First-principles data

VTa2N3 [Ima2, orthorhombic]; PET-OMat-S (machine-learned potential); volume 10.8 Å³/atom
VZrB4 [P6/mmm, hexagonal]; DFT (PBEsol); formation energy -0.90 eV/atom
TaAl [P4/nmm], on the lattice of WAl; HSE12s+SOC; theoretical band gap 0.00 eV; vs lab value: unstrained TaAl (phase not stated): band gap 0 eV (metallic, no gap)
NiGe [P4/nmm]; DFT-LDA; lowest optical phonon at the zone centre (negative if imaginary) 124.4 cm⁻¹
VWS3Se [P3m1]; PBEsol+DMFT; largest lasting moment of a d shell in the paramagnet 0.503 μB; largest instantaneous moment of a d shell 1.834 μB; mass enhancement of the quasiparticles 1.465
Sc3InN2As2 [P3m1, trigonal]; PET-MAD-S 1.6 (machine-learned potential); lowest optical phonon at the zone centre (negative if imaginary) 20.73 cm⁻¹
Au [Fm-3m], +3% uniaxial strain along [110], other dimensions held; WC; density of states within about 0.2 eV of the Fermi level 0.282 states/eV per atom; mean Fermi velocity 13.62 10⁵ m/s; Drude plasma energy (mean over directions) 8.904 eV; resistivity times mean free path, ρλ (mean over directions) 8.588 10⁻¹⁶ Ω m²; uniaxial stress, positive in tension 6.759 GPa; vs lab value: unstrained Au (Fm-3m): plasma energy 9.1 eV (Drude model parameter)
Au3Pt2Ba [Cmmm, orthorhombic]; r2SCAN meta-GGA; theoretical band gap 0.00 eV